Computed values

Task: estimate the r2SCAN result for VNiAs2 [No. 62].
Answer: states at the Fermi level 0.41 per eV per atom